HSE06 predicts that an Al vacancy defect in wurtzite aluminium nitride (space group P6₃mc) (charge 0, spin 3/2, about C3v symmetry, nucleus: N with 3 Al at 1.86 Å, 3.36 Å from the atom with the most spin) has a p contribution to the site's PAW-sphere spin magnetisation of 0.363 electrons.
HSE06 gives an O–H defect pair (Oᵢ–Hᵢ) in hafnium zirconate (space group Pc) (polar orthorhombic phase, Hf and Zr in alternate (001) planes, charge 0, spin 1/2, about C1 symmetry, nucleus: O with 1 O at 2.05 Å, 2 Zr at 2.10 to 2.16 Å and 1 Hf at 2.20 Å, 2.05 Å from the atom with the most spin) (remark: this charge is never the stable one) a p contribution to the site's PAW-sphere spin magnetisation of 0.352 electrons.
HSE06 predicts that N on Ga's site in wurtzite GaN (space group P63mc) (charge -1, spin 1/2, about Cs symmetry, nucleus: N with 2 N at 1.46 Å, part of the defect and with the most spin) has a p contribution to the site's PAW-sphere spin magnetisation of 0.504 electrons.
HSE06 gives a vacancy–Ge defect pair (v_O–Ge_Al) in α-aluminium oxide (space group R-3c) (charge -2, spin 1/2, about C1 symmetry, nucleus: O with 4 Al at 1.84 to 2.19 Å, 3.3 Å from the atom with the most spin) a p contribution to the site's PAW-sphere spin magnetisation of 0.020 electrons.
HSE06 gives a Ge–Ge defect pair (Ge_Si–Ge_Si) in α-quartz silicon dioxide (space group P3₂21) (charge -1, spin 1/2, about C1 symmetry, nucleus: O with 1 Si at 1.60 Å and 1 Ge at 1.75 Å, 3.31 Å from the atom with the most spin) (remark: this charge is never the stable one) a p contribution to the site's PAW-sphere spin magnetisation of 0.007 electrons.
HSE06 predicts that interstitial O in beta-gallia (space group C2/m) (charge +1, spin 1/2, about C1 symmetry, nucleus: O with 3 Ga at 1.84 to 1.94 Å, 2.54 Å from the atom with the most spin) has a p contribution to the site's PAW-sphere spin magnetisation of 0.024 electrons.
HSE06 gives Cu substituting for Si in sinoite (disilicon dinitride oxide) (charge 0, spin 3/2, about C1 symmetry, nucleus: N with 2 Si at 1.68 to 1.69 Å and 1 Cu at 1.87 Å, 1.87 Å from the atom with the most spin) a p contribution to the site's PAW-sphere spin magnetisation of 0.192 electrons.
HSE06 gives Fe substituting for Hf in monoclinic hafnium dioxide (space group P2₁/c) (charge -1, spin 5/2, about C1 symmetry, nucleus: O with 3 Hf at 2.13 to 2.24 Å and 1 Fe at 2.17 Å, 2.17 Å from the atom with the most spin) a p contribution to the site's PAW-sphere spin magnetisation of 0.056 electrons.
HSE06 gives an O–H defect pair (Oᵢ–Hᵢ) in hexagonal lanthanum(III) oxide (charge 0, spin 1/2, about Cs symmetry, nucleus: O with 1 H at 1.47 Å and 4 La at 2.30 to 3.02 Å, part of the defect, 2.02 Å from the atom with the most spin) (remark: this charge is never the stable one) a p contribution to the site's PAW-sphere spin magnetisation of 0.375 electrons.
HSE06 predicts that Cu on Zr's site in monoclinic ZrO2 (space group P21/c) (charge +2, spin 3/2, about C1 symmetry, nucleus: O with 3 Zr at 2.08 to 2.16 Å, 6.09 Å from the atom with the most spin) (remark: a lower, rearranged state exists; the ground state is unsure) has a p contribution to the site's PAW-sphere spin magnetisation of 0.043 electrons.
HSE06 predicts that Cu substituting for Ti in anatase titania (space group I4₁/amd) (charge +2, spin 5/2, about Cs symmetry, nucleus: O with 2 Ti at 1.92 to 1.94 Å and 1 Cu at 1.93 Å, 1.93 Å from the atom with the most spin) (remark: a lower, rearranged state exists) has a p contribution to the site's PAW-sphere spin magnetisation of 0.125 electrons.
HSE06 gives a vacancy–Mg defect pair (v_N–Mg_Si) in β-trisilicon tetranitride (charge -2, spin 1/2, on the N site with 3 Si at a mean 1.73 Å, about Cs symmetry, nucleus: N with 3 Si at 1.72 to 1.78 Å, 4.5 Å from the atom with the most spin) a p contribution to the site's PAW-sphere spin magnetisation of 0.049 electrons.